First-principles data

- Ta<sub>2</sub>Ti<sub>2</sub>WRu<sub>3</sub> (space group P4mm): rev-vdW-DF2 (remark: doubtful: it includes the strain energy of another functional's geometry) formation energy per atom -0.44 eV per atom
- 3R-niobium disulphide, uniaxial strain ε = +1% along [11-20]: TASK (remark: doubtful: the average over energy may be far from the value at the Fermi level itself, and can even change the other way) density of electronic states g(E) within roughly 0.2 eV on either side of the Fermi level 0.900 states/eV per atom
- Nb2CoAl4 (space group Cm), spins alternating (010) planes: DFT (PBEsol) density of electronic states g(E) within roughly 0.4 eV on either side of the Fermi level 0.588 states/eV per atom, highest spin moment of any atom 0.497 Bohr magnetons, total energy with respect to the ferromagnetically initialised solution -4.14 meV per Co atom
- Pb<sub>5</sub>Ge<sub>2</sub>Sn<sub>3</sub> (space group Imm2): N12 V/N 36.4 Å^3/atom